We ran r²SCAN on La4Pd3Sn (space group Pmm2, orthorhombic) and found that its mass density is 7.52 g/cm³, its signed distance to the hull of all other phases (positive above) is 54 meV per atom, its atomization energy per atom is 4.74 eV per atom and its DOS at the Fermi level is 0.67 per eV per atom.
We ran r²SCAN on Ba2Lu2O5 (space group Pbam, orthorhombic) and found that its mass density is 7.59 g/cm³, its signed distance to the hull of all other phases (positive above) is 30 meV per atom and its atomization energy per atom is 6.37 eV per atom.
We ran r²SCAN on Ti2VO5 (space group C2/c, monoclinic) and found that its mass density is 4.46 g/cm³, its signed distance to the hull of all other phases (positive above) is 5 meV per atom and its atomization energy per atom is 6.64 eV per atom.
We ran r2SCAN+rVV10 on ZnTi6N4 (space group Cmcm, orthorhombic) and found that its mass density is 5.53 g/cm³, its signed distance to the hull of all other phases (positive above) is 23 meV per atom, its atomization energy per atom is 6.17 eV per atom and its DOS at the Fermi level is 0.46 per eV per atom.
When Sc5Sb2Se (space group Pnma, orthorhombic) is calculated with r2SCAN+rVV10, the mass density is 5.24 g/cm³, the signed distance to the hull of all other phases (positive above) is 10 meV per atom, the atomization energy per atom is 4.81 eV per atom and the DOS at the Fermi level is 0.67 per eV per atom.
When Cs8Hg7MnH8F48 (space group Cm) is calculated with r²SCAN, the mass density is 4.87 g/cm³, the signed distance to the hull of all other phases (positive above) is 5 meV per atom and the atomization energy per atom is 2.83 eV per atom.
When TiTa3 (space group Fm-3m, cubic) is calculated with r²SCAN, the mass density is 13.73 g/cm³, the signed distance to the hull of all other phases (positive above) is 62 meV per atom, the atomization energy per atom is 7.08 eV per atom and the DOS at the Fermi level is 1.37 per eV per atom.
We ran r2SCAN+rVV10 on ScZrBi (space group I4/mmm, tetragonal) and found that its mass density is 7.97 g/cm³, its signed distance to the hull of all other phases (positive above) is 5 meV per atom, its atomization energy per atom is 4.84 eV per atom and its DOS at the Fermi level is 1.03 per eV per atom.
We ran r²SCAN on HfZr2N4 (space group Cmc21) and found that its mass density is 8.16 g/cm³, its signed distance to the hull of all other phases (positive above) is 16 meV per atom and its atomization energy per atom is 7.09 eV per atom.
We ran r2SCAN+rVV10 on Cr15Ta16O84(SO4) (space group R3m, rhombohedral) and found that its mass density is 5.08 g/cm³, its signed distance to the hull of all other phases (positive above) is 1 meV per atom and its atomization energy per atom is 6.06 eV per atom.
When FeGa4 (space group Im-3m, cubic) is calculated with r²SCAN, the mass density is 6.53 g/cm³, the signed distance to the hull of all other phases (positive above) is 5 meV per atom, the atomization energy per atom is 3.28 eV per atom and the DOS at the Fermi level is 0.29 per eV per atom.
We ran r²SCAN on G-phase Ti6Ni16Si7 and found that its mass density is 6.94 g/cm³, its signed distance to the hull of all other phases (positive above) is -72 meV per atom, its atomization energy per atom is 5.39 eV per atom and its DOS at the Fermi level is 0.58 per eV per atom.